formula  system  theory  remark  ¹⁷O quadrupole coupling constant (C_Q) [MHz]  η (EFG)
amorphous InGaZnO4 of low density (5.53 g/cm³)  O atom (bonded to 1 In, 1 Ga and 2 Zn at 1.90 to 2.32 Å), defect-free, quenched sample 1  DFT-r2SCAN  such values missed their lab check; a learned potential made the glass; the sign means little, as η is near 1  -1.01  0.91